{"compound": "amorphous GeSe2", "system": "reaction Se-Se + HCl → Se-Cl + H-Se of one molecule with one Se-Se bond, at one 2.34 Å bond picked for a low transition state and for a low product, with the attacked Se bonded to 1 Se and 1 Ge, and the leaving Se to 1 Se and 1 Ge at an angle of 101° to the bond", "method": "r2SCAN+rVV10", "remark": "a learned potential made the glass; counted from a lower form of the glass", "ΔZPE of the pre-reaction complex (vs. free molecule + bare glass) [eV]": 0.04}
{"compound": "x = 1.5 composition of a-SiOₓ modeled by Si₄₄O₆₆", "system": "reaction Si-O + H2 → Si-H + H-O of one molecule with one Si-O bond, for a representative 1.63 Å Si–O bond, attacked Si coordinated by 3 O and 1 Si, leaving O by 2 Si, Si–O–Si angle 146°", "method": "r2SCAN+rVV10", "remark": "the glass is a bond-switching model", "ΔZPE of the pre-reaction complex (vs. free molecule + bare glass) [eV]": 0.05, "zero-point energy correction to the transition-state energy relative to the free gas and the empty glass [eV]": 0.13, "ΔE_ZPE for the reaction (starting from the free gas and the empty glass) [eV]": 0.25}
{"compound": "hydrogenated amorphous silicon carbide (SiC:H) with 42% H (modelled as Si40C44H60)", "system": "reaction Si-Si + H2S → Si-SH + H-Si of one molecule with one Si-Si bond, at one 2.4 Å bond picked for a low transition state, with the attacked Si bonded to 3 C and 1 Si, and the leaving Si to 3 C and 1 Si at angles of 96°, 101° and 118° to the bond", "method": "r2SCAN+rVV10", "remark": "the glass is a bond-switching model", "ΔZPE of the pre-reaction complex (vs. free molecule + bare glass) [eV]": 0.06}
{"compound": "ZrO₂ glass", "system": "reaction Zr-O + H2S → Zr-SH + H-O of one molecule with one Zr-O bond, attack at the Zr of one ZrO7 unit, 2.18 Å bond taken as typical, leaving O shared by 3 Zr at 102° and 103° to this bond", "method": "r2SCAN+rVV10", "remark": "a learned potential made the glass; other bonds change too", "ΔZPE of the pre-reaction complex (vs. free molecule + bare glass) [eV]": 0.18}
{"compound": "amorphous Nb2O5", "system": "reaction Nb-O + H2S → Nb-SH + H-O of one molecule with one Nb-O bond, at one 3.39 Å bond picked for a low transition state, with the attacked Nb bonded to 5 O, and the leaving O to 2 Nb at angles of 113° and 134° to the bond", "method": "r2SCAN+rVV10", "remark": "a learned potential made the glass; other bonds change too; counted from a lower form of the glass", "ΔZPE of the pre-reaction complex (vs. free molecule + bare glass) [eV]": 0.10}
{"compound": "Si₄₂C₁₀O₆₄ model of amorphous silicon oxycarbide containing 9 at.% carbon and no hydrogen", "system": "reaction Si-O + H2S → Si-SH + H-O of one molecule with one Si-O bond, one bond chosen as representative, 1.67 Å long, coordination 3 O + 1 C at the attacked Si and 2 Si at the leaving O, angle at that O 131°", "method": "r2SCAN+rVV10", "remark": "the glass is a bond-switching model", "ΔZPE of the pre-reaction complex (vs. free molecule + bare glass) [eV]": 0.05, "ΔE_ZPE for the reaction (starting from the free gas and the empty glass) [eV]": 0.18}
{"compound": "SnO₂ glass", "system": "reaction Sn-O + HBr → Sn-Br + H-O of one molecule with one Sn-O bond, attack at the Sn of one SnO6 unit, 2.05 Å bond taken as typical, leaving O shared by 3 Sn at 102° and 130° to this bond", "method": "r2SCAN+rVV10", "remark": "a learned potential made the glass; other bonds change too; includes a lasting rearrangement of the glass", "ΔZPE of the pre-reaction complex (vs. free molecule + bare glass) [eV]": 0.09, "zero-point energy correction to the transition-state energy relative to the free gas and the empty glass [eV]": 0.05, "ΔE_ZPE for the reaction (starting from the free gas and the empty glass) [eV]": 0.17}
{"compound": "SiO₂ glass with six Si atoms per OH group (represented by Si₃₆O₇₅H₆)", "system": "reaction Si-OH + HBr → Si-Br + H2O of one molecule with one Si-OH bond, at a 1.61 Å scissile bond chosen as representative, where the attacked silicon has 4 O ligands and the leaving oxygen binds 1 H and 1 Si at 125° to the bond", "method": "r2SCAN+rVV10", "remark": "the glass is a bond-switching model", "ΔZPE of the pre-reaction complex (vs. free molecule + bare glass) [eV]": 0.05, "ΔZPE of reaction (free gas + empty glass → reacted glass + gas-phase by-product) [eV]": 0.04}
{"compound": "Hf₂Si₂O₅N₂ glass", "system": "reaction Si-O + H2 → Si-H + H-O of one molecule with one Si-O bond, one Si–O site (1.61 Å) chosen for a low transition state, Si attacked and bonded to 3 O and 1 N, O leaving and bonded to 1 Si and 1 Hf at 97° to the bond", "method": "r2SCAN+rVV10", "remark": "a learned potential made the glass; other bonds change too", "ΔZPE of the pre-reaction complex (vs. free molecule + bare glass) [eV]": 0.21}